Simulation summary

| compound | case | functional | remark | quadrupole coupling C_Q of ⁶⁷Zn [MHz] | field-gradient asymmetry η |
|---|---|---|---|---|---|
| InGaZnO4 quenched into the amorphous state at 270 K ps⁻¹ | Zn atom (bonded to 4 O; 2.46 Å from the defect) at interstitial H (charge -1; as a hydroxyl; nearest metals Zn at 2.5 Å, In at 2.7 Å, Ga at 2.9 Å, In at 3.0 Å and In at 3.0 Å) | DFT-r2SCAN | such values missed their lab check; a learned potential made the glass; it may ionize in a larger cell; metals trap two of the electrons, and in HSE06 such forms are almost never as stable as charge +1 | -20.1 | 0.77 |